{"formula": "cubic SiGa", "sg": "Fm-3m", "xc": "SCAN", "remark": "doubtful: it includes the strain energy of another functional's geometry", "energy relative to the I-4m2 phase [meV/atom]": 24.50}
{"formula": "wurtzite SiGe", "sg": "P63mc", "xc": "GGA-PBE", "energy relative to the I-4m2 phase [meV/atom]": -270.6}
{"formula": "hexagonal SnGe", "sg": "P63/mmc", "xc": "GGA-PBE", "remark": "doubtful: it includes the strain energy of another functional's geometry", "energy relative to the I-4m2 phase [meV/atom]": 32.53}
{"formula": "SiPb", "sg": "P63/mmc", "xc": "r²SCAN", "remark": "doubtful: it includes the strain energy of another functional's geometry", "energy relative to the I-4m2 phase [meV/atom]": 15.55}
{"formula": "SiIn", "sg": "F-43m", "xc": "r²SCAN", "remark": "doubtful: it includes the strain energy of another functional's geometry", "energy relative to the I-4m2 phase [meV/atom]": 4.76}
{"formula": "SnSi2", "sg": "I4/mmm", "xc": "LDA", "remark": "doubtful: it includes the strain energy of another functional's geometry", "energy relative to the I-4m2 phase [meV/atom]": 195.2}
{"formula": "alpha-quartz silica", "sg": "P3221", "xc": "SevenNet-l3i5 (machine-learned potential)", "energy relative to the I-4m2 phase [meV/atom]": -20.93}
{"formula": "rhombohedral GeSb2Se4", "sg": "R3m", "xc": "r2SCAN+rVV10", "remark": "doubtful: it includes the strain energy of another functional's geometry", "energy relative to the I-4m2 phase [meV/atom]": -70.41}
{"formula": "α-quartz germanium dioxide", "xc": "GGA-PBEsol", "energy relative to the I-4m2 phase [meV/atom]": -17.68}
{"formula": "monoclinic HfZrO4 (HZO)", "sg": "P21/c", "xc": "SevenNet-l3i5 (machine-learned potential)", "energy relative to the I-4m2 phase [meV/atom]": 32.19}
{"formula": "rock-salt aluminum antimonide", "sg": "Fm-3m", "xc": "LDA", "remark": "doubtful", "energy relative to the I-4m2 phase [meV/atom]": -51.01}